First-principles data

the monoclinic Pd₇Se₂(100)/rhombohedral NaBiO₃(0001) interface was studied in r²SCAN+rVV10, where its shortest nearest-neighbour distance across the interface equals 2.15 Å and its interface dipole equals 1.25 eV. Within r²SCAN+rVV10, Pm-3m NbIr3(110) on P31c Si3N4(10-10) is found to have a shortest nearest-neighbour distance across the interface of 2.13 Å and an interface dipole of -1.57 eV.